C10H8Cl2F2N2Pt (space group No. 2), at a pressure of 0.5 GPa; LDA; average electron effective mass: 2.07 m₀
Fe3Pt2Ni (space group P3m1); r2SCAN; formation energy per atom: -0.1 eV/atom
Nb2 O6 Pd1 (space group No. 12), using the CuNb2O6 cell parameters; PBEsol+DMFT; computed band gap: 1.4 eV
N3 Nb1 Ti2 (space group No. 71); PBEsol; formation energy per atom: -1.7 eV/atom
Hf3Ge2 (space group P4/mbm), -2.4% biaxial strain in the (001) plane; HSE06; volume: 18 A^3/atom
O1 Pb2 Zr6 (space group No. 164); PBEsol; formation energy per atom: -0.8 eV/atom
Au1 Rh1 Sn1 Ti1 (space group No. 216); r2SCAN; computed band gap: 0.0 eV
Ba5Mg6 (space group P-6m2); HSE06; bulk modulus B_0: 16 GPa